vdW-DF-C09 gives the Li₄AgCuSb₂ (11-20) surface (No. 160) (4.6-Å-thick slab) an ionization potential of 3.17 eV.
DFT (PBE) predicts that the (100) surface of HfTiO4 (I-4m2) (5.9 Å film) has an ionization potential of 6.63 eV.
DFT (PBE) gives the Nowotny–Juza LiZnP (110) surface (14.2-Å-thick slab) an ionization potential of 4.12 eV.
DFT (PBEsol) predicts that the orthorhombic ZnCl₂ (100) surface (6.4-Å-thick slab) has an ionization potential of 7.40 eV.
DFT (PBEsol) predicts that the SiO₂ (010) surface (No. 9) (8.8-Å-thick slab) has an ionization potential of 6.68 eV. Experiment gives SiO2 (amorphous) an ionisation energy of 9.4 eV.
HSE06@PBE gives the zinc-blende MgSe (110) surface (4.2-Å-thick slab) an ionization potential of 7.10 eV.
hybrid DFT (HSE06) gives the (001) surface of rock-salt PbS (Fm-3m) (14.6 Å film) an ionization potential of 4.40 eV. In the lab, PbS (Fm-3m) shows an ionisation energy of 5 eV (photoemission threshold).
PBE+D3(BJ) predicts that an atomically thin sheet of Ti₂N₂ClBr (No. 25) (3L) (remark: doubtful) has an ionization potential of 5.57 eV.